When TaNb4N5 (space group Amm2) is calculated with HSE06, the average DOS within approximately ±0.2 eV of the Fermi level is 0.027 states/eV per atom.